[r²SCAN+rVV10] a free-standing (110) film of 8 cation layers cut from monoclinic (P21/c) Hf0.5Zr0.5O2, Hf and Zr in alternate planes, with 2 H2O taken up on each face per 38 Å² cell (remark: this method missed its lab check): surface energy γ (mean of both faces, relative to the crystal and free H2O at 0 K) = 0.3 J m-2, reaction energy per H2O taken up by the bare film (negative if exothermic) = -1.797 eV
[HSE06 on r²SCAN+rVV10 geometries] polar o-phase (Pca21) ZrO2 (111) film with 2 layers of metal ions and vacuum on both sides, polar axis c, with 1 × (F⁻ added on the positive face and O replaced by F on the negative face) per 46 Å² cell (remark: not checked against measurements): surface energy γ (mean of both faces, relative to the crystal and free HF and H2O at 0 K) = 0.7 J m-2, energy measured from bulk monoclinic (P21/c) and reservoirs of free HF and H2O at 0 K = 555.4 meV per cation, bulk energy of the parent phase with respect to monoclinic P21/c bulk = 62.7 meV per cation, reaction energy ΔEr of the bare film with HF, releasing H2O, per pair of charges placed on the faces (negative if exothermic) = -2.517 eV, vacuum level step across the film (positive-polarization side minus negative-polarization side) = 0.63 eV, ionisation energy change ΔIE from the bare film (bulk band-edge reference, two-face average) = 0.24 eV
[r²SCAN on r²SCAN+rVV10 geometries] free-standing (0001) film of 6 cation layers cut from layered hexagonal (P63/mmc) AlN, indexed on a 3.3 × 3.3 × 4.1 Å cell, bare (remark: not checked against measurements): surface energy γ (mean of both faces) = 1.0 J m-2, E_rel (ref. bulk WZ, P63mc) = 409.3 meV per cation, energy of the crystal that it was cut from relative to the bulk wurtzite (P63mc) phase = 221.8 meV per cation, abs(E_vac(top face) − E_vac(bottom face)) = 0.00 eV
[LDA on r²SCAN+rVV10 geometries] free-standing (11-20)-cut membrane of corundum-structured Al2O3 (R-3c) comprising 6 cationic layers, indexed on a 4.8 × 4.8 × 13.0 Å cell, with 2 HCl taken up on each face per 36 Å² cell (remark: not checked against measurements): surface energy γ (mean of both faces, relative to the crystal and free HCl at 0 K) = 0.5 J m-2, total energy referenced to the bulk alpha phase (corundum structure, R-3c) and isolated HCl molecules (T = 0 K) = 84.7 meV per cation, reaction energy per HCl taken up by the bare film (negative if exothermic) = -2.159 eV